formula  space group  system  theory  result
InGa<sub>2</sub>P<sub>3</sub>  I-4m2, no. 119  -1.2% uniaxial strain along [100]  rev-vdW-DF2  m<sub>h</sub>* (harmonic average over directions) 0.154 m₀; E(ε) − E(0) 1.142 meV/atom; uniaxial stress (tension positive) -1.341 GPa
Al5P2As3  R3m  -  PBE  frequency of the lowest Γ-point optical mode (negative values denote imaginary frequencies) 54.69 cm-1; average high-frequency dielectric constant 8.938; n<sub>avg</sub> (long-wavelength limit, mean over directions) 2.990; optical birefringence (extraordinary minus ordinary) -0.005